Simulation summary

1. cristobalite-type BPO<sub>4</sub>, -0.8% (001) biaxial strain: PBEsol static dielectric constant ε<sub>0</sub> 5
2. Sc<sub>4</sub>InN<sub>5</sub> (No. 12), uniaxial [010] strain of -0.5%: PBEsol electron band mass 0.40 mₑ
3. TaAs (I41md), +1% biaxial strain in the (001) plane: PBEsol out-of-plane strain normal to (001) -1.034 %
4. cubic Na<sub>3</sub>SbSe<sub>4</sub>, (001) in-plane biaxial strain of +2%, no out-of-plane cell relaxation: MACE-MPA-0 (machine-learned potential) lowest zone-center optical phonon frequency (negative if imaginary) 36.96 1/cm
5. rock-salt PbSe: HSE06 theoretical minimum vertical band gap 0.660 eV [experiment: smallest direct gap = 0.29 eV (rocksalt, 300 K, direct)]
6. ScPb<sub>2</sub>PSe<sub>6</sub> (No. 225): PET-MAD-S 1.6 (machine-learned potential) lowest zone-center optical phonon frequency (negative if imaginary) -109.3 1/cm
7. Ga<sub>4</sub>Cl<sub>7</sub> (No. 166), external pressure of 4 GPa: PET-OMat-S (machine-learned potential) volume 24 Å^3/atom
8. Sn3SiC4 (P-43m): HSE06 theoretical E<sub>g</sub> 2.4 eV